DFT results

| Compound | Symmetry | Case | Functional | Remark | Result |
|---|---|---|---|---|---|
| zirconium silicate | I4_1/amd, No. 141 | interstitial Al diffusion, path: the lowest for long-range travel along one line, charge +3 | HSE06 | not checked against measurements | migration barrier 0.51 eV; migration volume (positive if pressure raises the barrier) 2.6 Å³; slope of the migration barrier with tensile biaxial strain in the (001) plane -80 meV/%; slope of the migration barrier with tensile strain under uniaxial stress along [100] -38 meV/% |
| NbAl3 | I4/mmm | W migration by the vacancy mechanism, starting from W on Al's site and a vacancy of Al, whose lowest pair has W moved to Nb's site | r²SCAN | not checked against measurements; an upper bound; activation energies built on it missed their lab check | migration barrier (within the (001) plane) 1.47 eV; upper bound on the migration barrier (in all three dimensions) 1.99 eV; top of the highest hop in which the guest moves (above the lowest guest-vacancy pair) 1.37 eV |